Computed values

| Compound | Symmetry | Theory | Remark | Enthalpy of formation [eV atom⁻¹] |
|---|---|---|---|---|
| Mg₄PdAl | I422, #97 | PET-OMAD-S (machine-learned potential) | - | -0.3 |
| Ca₂O₂Br₃ | C2/m, #12 | optB86b-vdW | doubtful: it includes the strain energy of another functional's geometry | -1.9 |
| MgGeP₂ | I4̄2d, #122 | r2SCAN+D3(BJ)-ATM | - | -0.4 |
| Na₂TiTeO₆ | R3, #146 | RPA@r2SCAN | - | -2.1 |
| La₂TaNb₃Ir₄ | C222, #21 | HSE06 | - | -0.7 |
| CaMg₇O₈ | P3m1, #156 | r2SCAN+D3(BJ) | - | -2.9 |
| Pt7Au | Fm-3m | MS2 | doubtful: it includes the strain energy of another functional's geometry | 0.0 |
| ordered Mo₀.₇₅W₀.₂₅O₃ | P4, #75 | PBEsol | - | -2.0 |
| TiAgZnGa | P4mm | HSE06 | - | -0.2 |
| MoNiAl | Imma, #74 | PET-OMat-S (machine-learned potential) | - | -0.4 |
| ZnInGaS4 | I-4 | HSE06 | - | -0.8 |
| BaCdGa₂Al | I4̄m2, #119 | HSE06 | - | -0.4 |
| Cu₂Ga₂Al | P3̄m1, #164 | GAM | - | 0.0 |
| In₂Ga₂AsSb₃ | Pm, #6 | SOGGA | - | -0.1 |
| K₂CdSiS₄ | C2, #5 | SG4 | doubtful: it includes the strain energy of another functional's geometry | -0.9 |
| KCa2InBr6 | R3 | rMS-RPBEl | - | -1.7 |
| tetragonal LaVO4 | I41/amd | r2SCAN | - | -3.3 |
| TiTa₃Zr₂N₆ | R32, #155 | r2SCAN+SOC | - | -1.6 |
| Hf₂RuAl₃ | R3̄m, #166 | LDA | - | -0.6 |
| La3In2 | Immm | PET-OMat-S (machine-learned potential) | - | -0.4 |
| K₃AgTe | P6₃/m, #176 | revTPSS | doubtful: it includes the strain energy of another functional's geometry | -0.5 |
| RbFeO₆Cl | P312, #149 | HSE06 | - | -0.3 |
| HfAlSi | P3₂12, #153 | N12 | - | -0.4 |
| Ni3WB4 | Cm | RPA@r2SCAN | - | -0.1 |
| HfZr₂Ti₃Nb₃Ga₃ | Cmm2, #35 | PBEsol | - | -0.3 |
| CuPdAg4 | C2/m | PBEsol | - | 0.0 |
| CsZnInCl₆ | P312, #149 | PET-OMAD-S (machine-learned potential) | - | -1.4 |
| MgAgZn₂Se₄ | I4̄2m, #121 | r2SCAN | - | -0.7 |
| Pd₂AgB | R3m, #160 | r2SCAN | - | -0.1 |
| MgCd₃Zn₂S₆ | P3m1, #156 | PBEsol | - | -0.8 |
| ScInSb₂S₆ | R3m, #160 | LAK | doubtful: it includes the strain energy of another functional's geometry | -0.8 |
| K₅H₄F | Immm, #71 | r2SCAN | - | -0.8 |